DFT results

In3Ga3Se5Te in Cm / HSEsol / theoretical band gap: 1.1 eV
WSSe in R3m / GFN1-xTB (tight binding) / average volume per atom: 18 Å³/atom
Ta2O5 in Cmmm, +1.5% biaxial strain in the (001) plane / DFT-PBE (remark: doubtful) / average electron effective mass: 0.42 m_0
lanthanum lutetium oxide in P3m1, ε_biax = +3% in the (0001) plane / DFT-PBEsol / lattice parameter a: 3.858 Å / cell parameter along the c axis: 16.97 Å / ρ: 8.239 g/cm3 / mean nearest-neighbour (NN) spacing: 2.309 Å / smallest first-neighbour distance of lutetium: 2.120 Å / maximum first-shell bond length around lutetium: 2.284 Å
Sn2SiGeO8 in Immm, ε_biax = +1% in the (001) plane / MACE-MPA-0 (machine-learned potential) / E_strained − E_unstrained: 3.899 meV atom⁻¹ / mean biaxial stress (tension positive): 5.729 GPa
NaFe3AlSi in Immm / DFT-PBE / net spin moment: 1.0 Bohr magnetons per atom
TaNb2P3 in I4/mmm / PET-MAD-S 1.6 (machine-learned potential) / average volume per atom: 16 Å³/atom
Ba2TaSnO6 in P4/mmm, ε_biax = +4.5% in the (001) plane / DFT-PBEsol / mean biaxial stress (tension positive): 11.65 GPa
α-quartz silica in P3221 / DFT-r2SCAN (remark: doubtful: it includes the strain energy of another functional's geometry) / E − E(P6222): -7.74 meV atom⁻¹
theophrastite (H2NiO2) / r2SCAN+rVV10 / lattice parameter a: 3.113 Å / cell parameter along the c axis: 4.429 Å / ρ: 4.140 g/cm3 / mean nearest-neighbour (NN) spacing: 1.187 Å / smallest first-neighbour distance of nickel: 2.061 Å / maximum first-shell bond length around nickel: 2.061 Å [experiment: a = 3.117 Å (brucite type), density = 3.946 g/cm³ (β)]
Cs2SrV4O12 in P4/mmm, P = 1.5 GPa / DFT-PBEsol / theoretical band gap: 2.6 eV
Y2NBr3 in Ibam / DFT-PBEsol / average electron effective mass: 1.02 m_0